Simulation summary

With HSE06, we obtain for a substitutional Pb impurity at the Al site (Pb$_\text{Al}$) in PtAuAl$_{4}$ [P4/mmm] (1 in 16) an average DOS within approximately ±0.4 eV of the Fermi level of 0.291 states/eV per atom.
With r²SCAN, we obtain for a neutral Zn antisite on the Ti site (Zn$_\text{Ti}$) (site 2 of 3) in Ti$_{5}$MoZn$_{4}$ [P4/mmm] (40-atom cell) an average DOS within approximately ±0.4 eV of the Fermi level of 0.778 states/eV per atom.
With LDA, we obtain for Ag$_{2}$TeSe$_{4}$ [Pbam] an average DOS within approximately ±0.4 eV of the Fermi level of 0.429 states/eV per atom.
Calculations on IrCuAl [I4mm] with MS1 yield an average DOS within approximately ±0.4 eV of the Fermi level of 0.352 states/eV per atom.
With GGA-PBEsol, we obtain for Ti$_{3}$V$_{2}$Al [Cmmm] an average DOS within approximately ±0.4 eV of the Fermi level of 1.545 states/eV per atom, a Hill-averaged shear modulus G$_{H}$ of 35.89 GPa, a Hill Young's modulus E$_{H}$ of 98.96 GPa, a highest zone-center phonon frequency of the computed cell of 349.2 cm-1, a Poisson's ratio (Voigt–Reuss–Hill average) of 0.379 and a polycrystalline longitudinal sound velocity of 6.056 km/s.
With r2SCAN+rVV10, we obtain for a substitutional Hf impurity at the Ti site (Hf$_\text{Ti}$) in La$_{3}$TiSb$_{5}$ [P6$_{3}$/mcm] (1 in 4) (remark: doubtful) an average DOS within approximately ±0.4 eV of the Fermi level of 0.301 states/eV per atom.
With OFR2, we obtain for a neutral vacancy on the Y sublattice (V$_\text{Y}$) in LaYPS [R3m] (52-atom cell) an average DOS within approximately ±0.4 eV of the Fermi level of 0.315 states/eV per atom.
Calculations on ZnSn$_{2}$ [Fm$\bar{3}$m] with HSE06 (remark: doubtful) yield an average DOS within approximately ±0.4 eV of the Fermi level of 0.266 states/eV per atom.
Calculations on Ti$_{7}$AgC$_{8}$ [Fmmm] (close pair) with HSE06 yield an average DOS within approximately ±0.4 eV of the Fermi level of 0.204 states/eV per atom.
With WC, we obtain for a neutral vacancy on the Ti sublattice (V$_\text{Ti}$) (site 2 of 3) in MgTi$_{5}$Ni$_{6}$ [C2/m] (24-atom cell) an average DOS within approximately ±0.4 eV of the Fermi level of 0.963 states/eV per atom.
With r2SCAN+D3(BJ), we obtain for a substitutional Pd impurity at the Sn site (Pd$_\text{Sn}$) in NiAs-type SnCu [P6$_{3}$/mmc] (1 in 16) an average DOS within approximately ±0.4 eV of the Fermi level of 0.326 states/eV per atom.
With HSE06, we obtain for a neutral vacancy on the Sr sublattice (V$_\text{Sr}$) in Sr$_{2}$PtAuN [P4/mmm] (30-atom cell) an average DOS within approximately ±0.4 eV of the Fermi level of 0.333 states/eV per atom.